| compound | symmetry | measured | theory | result |
|---|---|---|---|---|
| melilite-type Sr<sub>2</sub>MnSi<sub>2</sub>O<sub>7</sub> | - | - | r2SCAN | density 3.88 g/cm3; energy above the convex hull of competing phases -10 meV atom⁻¹; cohesive energy E<sub>c</sub> 6.06 eV/atom |
| Hg<sub>2</sub>MoO<sub>4</sub>·H<sub>2</sub>O | P-1, triclinic | - | r2SCAN+D4 | density 6.62 g/cm3 |
| Cs<sub>2</sub>HgO<sub>2</sub> | I4/mmm, tetragonal | - | r2SCAN | density 5.82 g/cm3; energy above the convex hull of competing phases -241 meV atom⁻¹; cohesive energy E<sub>c</sub> 2.65 eV/atom |
| Na<sub>3</sub>WN<sub>3</sub> | Cc, monoclinic | - | r2SCAN | density 4.60 g/cm3; energy above the convex hull of competing phases -59 meV atom⁻¹; cohesive energy E<sub>c</sub> 4.26 eV/atom |
| SrSn2Cl6 | P-62m | - | r2SCAN+rVV10 | density 4.07 g/cm3; energy above the convex hull of competing phases 38 meV atom⁻¹; cohesive energy E<sub>c</sub> 3.61 eV/atom |
| ZnHf2N3 | R3m | - | PBEsol | density 10.94 g/cm3; density of states at the Fermi level 0.19 per eV per atom |
| Ba<sub>4</sub>PtSe<sub>3</sub> | Pm-3m, cubic | - | r2SCAN+rVV10 | density 5.81 g/cm3; energy above the convex hull of competing phases 54 meV atom⁻¹; cohesive energy E<sub>c</sub> 4.85 eV/atom |
| Ca<sub>2</sub>Ni<sub>2</sub>H<sub>3</sub> | R-3m, rhombohedral | - | r2SCAN | density 3.97 g/cm3; energy above the convex hull of competing phases 131 meV atom⁻¹; cohesive energy E<sub>c</sub> 3.26 eV/atom; density of states at the Fermi level 0.35 per eV per atom |
| K<sub>2</sub>MoO<sub>3</sub>(TeO<sub>3</sub>) | R3m, rhombohedral | - | r2SCAN | density 4.25 g/cm3; energy above the convex hull of competing phases 64 meV atom⁻¹; cohesive energy E<sub>c</sub> 4.52 eV/atom |
| Y<sub>2</sub>H<sub>3</sub>O | P-4m2, tetragonal | - | r2SCAN | density 4.44 g/cm3; energy above the convex hull of competing phases 86 meV atom⁻¹; cohesive energy E<sub>c</sub> 4.58 eV/atom; density of states at the Fermi level 0.38 per eV per atom |
| HfIr<sub>2</sub> | P6<sub>3</sub>/mmc, hexagonal | - | PBE | density 18.50 g/cm3; energy above the convex hull of competing phases 153 meV atom⁻¹; cohesive energy E<sub>c</sub> 7.70 eV/atom; density of states at the Fermi level 1.38 per eV per atom |
| CsPt<sub>4</sub>Si<sub>4</sub> | I4/m, tetragonal | - | r2SCAN+rVV10 | density 10.16 g/cm3; energy above the convex hull of competing phases -26 meV atom⁻¹; cohesive energy E<sub>c</sub> 5.60 eV/atom; density of states at the Fermi level 0.13 per eV per atom |
| BaGeN<sub>2</sub> | Cmce, orthorhombic | - | r2SCAN | density 5.96 g/cm3; energy above the convex hull of competing phases -87 meV atom⁻¹; cohesive energy E<sub>c</sub> 4.56 eV/atom |
| cubic perovskite caesium cadmium bromide | Pm-3m, cubic | CsCdBr3 (hexagonal, P63/mmc): density 4.77 g/cm³ | r2SCAN | density 4.73 g/cm3; energy above the convex hull of competing phases 21 meV atom⁻¹; cohesive energy E<sub>c</sub> 2.63 eV/atom |
| Ge<sub>6</sub>HBr<sub>5</sub> | P3m1, trigonal | - | vdW-DF-cx | density 4.41 g/cm3; energy above the convex hull of competing phases 41 meV atom⁻¹ |
| ThBiPo | I4/mmm | - | r2SCAN+rVV10 | density 11.09 g/cm3; energy above the convex hull of competing phases 21 meV atom⁻¹; cohesive energy E<sub>c</sub> 4.66 eV/atom; density of states at the Fermi level 0.40 per eV per atom |